Simulation summary

compound & space group & system & experiment & method & remark & result \\
\hline
β-potassium bismuth sulfide & - & (11$\bar{2}$0) surface, 4.2 Å thick film & - & HSE06@PBE & - & electron affinity 1.90 eV \\
GeC$_3$ & #115 & neutral vacant Ge site (VGe), 32-atom simulation cell & - & HSE06@PBE & - & theoretical largest gap near E$_F$ 2.215 eV; theoretical HOMO-LUMO gap 2.215 eV \\
Cr$_2$ReMoO$_{12}$ & #6 & - & - & rev-vdW-DF2 & doubtful & mean density of states in a window of roughly ±0.4 eV centred on E$_F$ 0.153 states/eV per atom \\
NiCu2 & Immm & (100) surface, 6.2 Å film & - & LDA & doubtful & mean density of states in a window of roughly ±0.2 eV centred on E$_F$ 0.677 states/eV per atom \\
GaAl$_2$P$_2$As & #156 & Zn at the Al position (ZnAl) (next to 3 As and 1 P), substituted fraction x = 1/8 & - & PBE+D3 & - & ΔE$_{sub}$ 1.10 eV \\
GeSiO4 & P21 & neutral Ge-on-Si antisite, 24-atom cell & - & LDA & - & average outward displacement of the defect's nearest neighbors 0.119 Å; largest displacement magnitude among host-lattice atoms 0.150 Å \\
L10 NiFe & #123 & (110) surface, 7.0 Å thick film & - & PET-OMat-S (machine-learned potential) & - & surface energy γ 2.49 J m⁻² \\
fluorite-type Al$_2$Cu & - & neutral vacant Al site (VAl), 48-atom simulation cell & - & PW91 & doubtful & mean density of states in a window of roughly ±0.4 eV centred on E$_F$ 0.335 states/eV per atom \\
ordered In$_{0.5}$Ga$_{0.5}$S & #160 & - & - & LDA (VWN) & - & effective mass of electrons 0.14 m0 \\
ordered Sn$_{0.5}$Ge$_{0.5}$Se & #26 & nanosheet, layer count 1 & - & LDA & doubtful & electron affinity 4.02 eV \\
TiO2(B) & C2/m & (001) surface, 12.7 Å film & TiO2 (rutile, P42/mnm): mean surface energy = 2.2 J/m² (surface enthalpy) & Buckingham (force field) & - & surface energy γ 1.04 J m⁻² \\
ordered LiInSe$_{0.5}$S$_{1.5}$ & #5 & P at the S position (PS) (site 2 of 2), with 16.7% phosphorus & - & r²SCAN & - & cell length a 12.91 Å; unit-cell edge length b 5.825 Å; lattice constant c 5.758 Å; average nearest-neighbor distance at the 4-coordinate dopant site 2.565 Å; relative change in volume per atom 1.323 % \\